* aqueous conversion of [Mn(C2H7NO)2(H2O)2]²⁺ (octahedral, sextet, ligand bound by 2 alcohol OH and 2 amine N, protonated at coordinated alcohol O ×2) to [Mn(C2H7NO)2(H2O)3]²⁺ (octahedral, sextet, ligand bound by 1 alcohol OH and 2 amine N, protonated at alcohol O and coordinated alcohol O), balanced by liquid water; ligand, in any protonation state: ethanolamine: ωB97M-V/SMD//B3LYP-D4 with 12 explicit outer waters and a learned potential's vibrations (remark: not checked against measurements; unsure by about 10 kJ/mol) ΔG⦵ at 25 °C 7.0 kJ mol⁻¹